Within r²SCAN+rVV10, a surface Co atom (bonded to 9 Co, and to Cl of the adsorbate; 0.1 Å above the adsorbate-free surface's top heavy atom; one of 5 alike) beside the adsorbed product of the step MoO2Cl* → MoO2* + Cl* (earlier: MoO2Cl2 dissociates at its bond to Cl) on bare Co(0001) slab (coverage 1.19 × 10¹⁴ cm⁻²) (remark: the product may have lower forms) is found to have a min. Co-Co bond distance of 2.35 Å, a length of the longest cobalt–cobalt bond of 2.55 Å and a length of the Co-Cl bond to the adsorbed species of 2.34 Å.